{"compound": "rhombohedral Ge2C3", "space_group": "R-3m", "method": "rev-vdW-DF2", "DOS within ~0.2 eV of E_F [states/eV per atom]": 0.160}